crystal & case & method & remark & result \\
\hline
bare TiN(100) & reaction [C4H9S]* + GaMe3 → Me* + [C4H9S]GaMe2 (GaMe3 = trimethylgallium) at a full inhibitor layer of butanethiol (bound by BuSH → C4H9S* + ½ H2; 5.6 per nm²), 1.78 nm² cell, gas at 10 Pa & transition-state theory on r2SCAN+rVV10 & not checked against measurements; from a constrained structure, not a true saddle; in the adsorbed product the ligand only bridges to the surface; the products lie above the transition state; the reference layer relaxed to a lower form; the top may be a constrained point on the way into the layer; with estimated vibrations & log10 of the reverse rate constant in s⁻¹ at 250 °C 8.7 \\
bare (0001) face of ruthenium & reaction C7H5O* + H2 → benzaldehyde + H* at a full inhibitor layer of benzaldehyde (bound by benzaldehyde → C7H5O* + ½ H2; 2.5 per nm²), surface cell area 1.57 nm², p = 10 Pa & transition-state theory on rev-vdW-DF2//r2SCAN+rVV10 & r2SCAN+rVV10 missed its lab check on layers' densities and losses & log10 of the reverse rate constant in s⁻¹ at 250 °C 6.9; Arrhenius-form activation energy for release of the gaseous product from the surface at 250 °C 2.85 eV; log10 of the first-order rate constant for desorption of the gaseous product in s⁻¹ at 250 °C -7.5; log10 of the reaction probability at 250 °C -17.7 \\
bare (110) face of tungsten & reaction C3H4F3S* → C3H4F3* + S* at a full inhibitor layer of CF3C2H4SH (bound by CF3C2H4SH → C3H4SF3* + ½ H2; 6.1 per nm²), lateral cell area: 1.48 nm² & transition-state theory on rev-vdW-DF2//r2SCAN+rVV10 & r2SCAN+rVV10 missed its lab check on layers' densities and losses; the products may lie far above their lowest places; the top and products are at different molecules of the layer; with estimated vibrations & log10 of the reverse rate constant in s⁻¹ at 250 °C 4.1 \\